Calculations on PtAu2Zn (space group #123) with MACE-MPA-0 (machine-learned potential) yield a K0 of 154 GPa.
Calculations on Hf3Fe2Ni (space group P4/mmm) with hybrid DFT (HSE06) yield a K0 of 169 GPa.
With PET-OMAD-S (machine-learned potential), we obtain for TlInBr3 (space group R3) a K0 of 18 GPa.
Calculations on KBa2PO (space group #123) with DFT (PBEsol) yield a K0 of 45 GPa.
Calculations on Cd6HgS6Se (space group #160) with PET-OMat-S (machine-learned potential) yield a K0 of 51 GPa.
With HSE06+D3(BJ), we obtain for AlGaTe3 (space group #36) a K0 of 39 GPa.
With DFT (r2SCAN), we obtain for GaAl2Sb3 (space group #21) a K0 of 55 GPa.
Calculations on InGa2Sb3 (space group #12) with DFT (PBEsol) yield a K0 of 46 GPa.
With DFT (PBEsol), we obtain for Mg7In (space group #187) a K0 of 39 GPa.
Calculations on ZrTiGeS6 (space group #156) with HSE06+D3(BJ) yield a K0 of 48 GPa.
With PET-OMAD-S (machine-learned potential), we obtain for Ag3CuAl2 (space group #156) a K0 of 108 GPa.
Calculations on ordered Hf0.5Zr0.5MoN2 (space group #10) with DFT (PBEsol) yield a K0 of 310 GPa.
With DFT (PBEsol), we obtain for ordered Sr0.75Ca0.25RhSn (space group #107) a K0 of 53 GPa.
With DFT (PBEsol), we obtain for Sn2Si3C3 (space group #6) a K0 of 96 GPa.
Calculations on ordered GaSe1.75S0.25 (space group #1) with PET-OMAD-S (machine-learned potential) yield a K0 of 25 GPa.
Calculations on Pt7Zn (space group #225) with PET-OMat-S (machine-learned potential) yield a K0 of 214 GPa.